DFT results

the cesium gold chloride Cs₅Au₂Cl₃ (P2/m) was studied in r2SCAN+rVV10, where its crystal density equals 5.49 g/cm3, its energy above the convex hull of competing phases equals 10 meV atom⁻¹ and its cohesive energy (E_coh) equals 3.07 eV/atom.
Within r2SCAN, the Y-Pd compound Y₃Pd (Pnma) is found to have a crystal density of 5.48 g/cm3, an energy above the convex hull of competing phases of -12 meV atom⁻¹, a cohesive energy (E_coh) of 4.60 eV/atom and a DOS at EF of 0.92 per eV per atom.
Within r2SCAN, BaHf(PO4)2 (C2/m) is found to have a crystal density of 4.69 g/cm3, an energy above the convex hull of competing phases of -15 meV atom⁻¹ and a cohesive energy (E_coh) of 6.26 eV/atom.
the Sr-Pt-Cd compound SrPtCd (P6̄2m) was studied in LDA, where its crystal density equals 9.70 g/cm3 and its DOS at EF equals 0.28 per eV per atom.
MgAg2Sb (Cmcm) was studied in PBEsol, where its crystal density equals 7.48 g/cm3 and its DOS at EF equals 0.29 per eV per atom.
Within r2SCAN+rVV10, β-BiCsS₂ is found to have a crystal density of 5.07 g/cm3 and a cohesive energy (E_coh) of 3.27 eV/atom.
Within r2SCAN, Tl₂OHCl (P2₁/m) is found to have a crystal density of 6.98 g/cm3, an energy above the convex hull of competing phases of 15 meV atom⁻¹ and a cohesive energy (E_coh) of 3.10 eV/atom.
HfZrSe2S4 (Pm) was studied in r2SCAN+rVV10, where its crystal density equals 5.34 g/cm3, its energy above the convex hull of competing phases equals 17 meV atom⁻¹ and its cohesive energy (E_coh) equals 5.15 eV/atom.
the potassium cadmium indium arsenide K₃Cd₂In₂As₄ (I4̄m2) was studied in r2SCAN, where its crystal density equals 4.52 g/cm3, its energy above the convex hull of competing phases equals 82 meV atom⁻¹, its cohesive energy (E_coh) equals 2.36 eV/atom and its DOS at EF equals 0.20 per eV per atom.
Within r2SCAN, Y3ScZn4 (Im-3m) is found to have a crystal density of 5.49 g/cm3, a cohesive energy (E_coh) of 3.15 eV/atom and a DOS at EF of 0.977 per eV per atom.
potassium difluoroiodate (Pca2₁) was studied in r2SCAN+rVV10, where its crystal density equals 3.91 g/cm3, its energy above the convex hull of competing phases equals 11 meV atom⁻¹ and its cohesive energy (E_coh) equals 3.23 eV/atom.
Within vdW-DF-cx, BiTe (P-3m1) is found to have a crystal density of 8.24 g/cm3, an energy above the convex hull of competing phases of 7 meV atom⁻¹ and a DOS at EF of 0.02 per eV per atom. When it is measured, the density is 8.23 g/cm³ (tsumoite, calculated from X-ray cell).